Calculated properties

crystal, system, theory, remark, "C 1s BE (vs. E_vac of the adsorbate-free surface, one-point calibration to experiment) [eV]"
"SiO2(101) (α-cristobalite, single SiOH: 4.9 nm⁻²)", "C atom (in C12H14Y; bonded to 3 H and C; one of 2 alike) of the adsorbed product of the step O-H* + Y(MeCp)3 → O-Y(MeCp)2* + MeCpH, coverage 0.61 per nm²", PBEsol ΔSCF on r²SCAN+rVV10 geometries, "its lab check passed, but had no case like this; the product may have lower forms", 289.98